[DFT-HSE06] Pt4Se3S [#2]: energy of mixing from PtS and PtSe in the P42/m structure = 5.173 meV/atom